DFT results

At the PBE+D3(BJ) level, Ga6Al2NP7 (space group Pm) shows a hole effective mass (harmonic mean over directions) of 0.224 mₑ.
According to r²SCAN, Sn2ZnO3 (space group C2/m) has a hole effective mass (harmonic mean over directions) of 0.822 mₑ.
According to GLLB-SC, Mg2PBr (space group R3m) (-3% biaxial strain in the (11-20) plane) (remark: doubtful) has a hole effective mass (harmonic mean over directions) of 0.554 mₑ.
At the PBEsol level, ordered Sn1.5Ge0.5SiN4 (space group Pm) (remark: doubtful) shows a hole effective mass (harmonic mean over directions) of 7.888 mₑ.
At the rev-vdW-DF2 level, In2PCl (space group R3m) (remark: doubtful) shows a hole effective mass (harmonic mean over directions) of 1.075 mₑ.
According to PBEsol, Ba2PbGeF12 (space group C2/m) (-4.5% uniaxial strain along [010], other dimensions held) has a hole effective mass (harmonic mean over directions) of 3.008 mₑ, an E_strain of 11.43 meV atom⁻¹ and a stress along the uniaxial loading direction (positive for tension) of -5.177 GPa.
At the optB88-vdW level, K3Sb2Cl9 (space group P321) (-1.5% biaxial strain in the (0001) plane) shows a hole effective mass (harmonic mean over directions) of 0.907 mₑ.
According to AM05, In3ScAl2N6 (space group P31m) (-2.4% uniaxial strain along [11-20], other dimensions held) has a hole effective mass (harmonic mean over directions) of 0.523 mₑ, an E_strain of 5.806 meV atom⁻¹ and a stress along the uniaxial loading direction (positive for tension) of -5.788 GPa.
At the PBE level, Ge3SiO8 (space group Cmmm) (+1.5% biaxial strain in the (001) plane, other dimensions held) shows a hole effective mass (harmonic mean over directions) of 1.400 mₑ, an E_strain of 5.199 meV atom⁻¹ and a mean in-plane stress (negative in compression) of 6.051 GPa.
According to MS2, Sc2InN3 (space group P-3m1) (at 1.5 GPa) has a hole effective mass (harmonic mean over directions) of 0.412 mₑ.
At the PBE level, Ba2ZrSnO6 (space group P4/mmm) (remark: doubtful) shows a hole effective mass (harmonic mean over directions) of 1.222 mₑ.
According to r²SCAN, high quartz (silica) (+0.5% uniaxial strain along [0001]) (remark: doubtful) has a hole effective mass (harmonic mean over directions) of 2.687 mₑ.
At the PBE level, YBiH2O4 (space group Pm) (remark: doubtful) shows a hole effective mass (harmonic mean over directions) of 1.905 mₑ.
According to rev-vdW-DF2, ordered MoS0.5SeTe0.5 (space group P3m1) (+0.5% biaxial strain in the (0001) plane) has a hole effective mass (harmonic mean over directions) of 0.988 mₑ, an E_strain of 0.591 meV atom⁻¹ and a mean in-plane stress (negative in compression) of 1.032 GPa.
According to PBE, PbSrSn2O6 (space group Fm-3m) (remark: doubtful) has a hole effective mass (harmonic mean over directions) of 1.218 mₑ.
According to r²SCAN+D3(BJ), ordered WS1.2Se0.8 (space group Cm) (-2.4% biaxial strain in the (001) plane, other dimensions held) has a hole effective mass (harmonic mean over directions) of 0.722 mₑ, an E_strain of 13.31 meV atom⁻¹ and a mean in-plane stress (negative in compression) of -4.867 GPa.
At the PBEsol level, cubic lithium antimonide (-2.4% biaxial strain in the (111) plane) shows a hole effective mass (harmonic mean over directions) of 0.286 mₑ, an E_strain of 7.105 meV atom⁻¹ and a mean in-plane stress (negative in compression) of -2.751 GPa.
At the MS2 level, Ga3Al3As2Sb4 (space group Cm) (-1.6% biaxial strain in the (100) plane) shows a hole effective mass (harmonic mean over directions) of 0.197 mₑ.
According to PBEsol, KAgSiF6 (space group F-43m) (remark: doubtful) has a hole effective mass (harmonic mean over directions) of 5.555 mₑ.
According to AM05, ordered W0.5Mo0.5O3 (space group P4cc) (-1.5% uniaxial strain along [001]) (remark: doubtful) has a hole effective mass (harmonic mean over directions) of 1.738 mₑ.
At the PBE level, ordered LiTa0.5Nb0.5S3 (space group R3) shows a hole effective mass (harmonic mean over directions) of 0.823 mₑ.
At the PBE+D3 level, Ge2N2O (space group Cmc2_1) shows a hole effective mass (harmonic mean over directions) of 1.598 mₑ.
At the PBE+D3(BJ) level, a sheet of Al2SeS (remark: doubtful) shows a hole effective mass (harmonic mean over directions) of 3.005 mₑ.
At the r²SCAN level, ordered Sc0.75Al0.25N (space group C2/m) (+6.75% shear strain between [100] and [010]) shows a hole effective mass (harmonic mean over directions) of 0.434 mₑ, an E_strain of 21.18 meV atom⁻¹ and a σ_shear of 9.511 GPa.
At the PBE level, CaCdF4 (space group P4/mmm) (+1.6% biaxial strain in the (100) plane) shows a hole effective mass (harmonic mean over directions) of 2.044 mₑ, an E_strain of 2.321 meV atom⁻¹ and a mean in-plane stress (negative in compression) of 1.888 GPa.
At the PBEsol level, ordered Sr0.5Ca0.5ZrO3 (space group Pmm2) (remark: doubtful) shows a hole effective mass (harmonic mean over directions) of 1.797 mₑ.
According to PBE+D2, Al3PAsSb (space group P3m1) has a hole effective mass (harmonic mean over directions) of 0.242 mₑ.
According to PBEsol, HfSi2O6 (space group C222) (-1.6% biaxial strain in the (100) plane) (remark: doubtful) has a hole effective mass (harmonic mean over directions) of 2.342 mₑ.
At the PBEsol level, scandium niobate (space group Pmn2_1) shows a hole effective mass (harmonic mean over directions) of 2.231 mₑ.
At the LDA level, ordered MoSe0.75Te1.25 (space group Pm) shows a hole effective mass (harmonic mean over directions) of 1.212 mₑ.
According to GLLB-SC, YGaAl4N6 (space group Cm) (+4.5% biaxial strain in the (100) plane) has a hole effective mass (harmonic mean over directions) of 1.492 mₑ.
According to SCAN, ordered Hf0.5Zr0.5O2 (space group Pmn2_1) (at 20 GPa) has a hole effective mass (harmonic mean over directions) of 2.292 mₑ.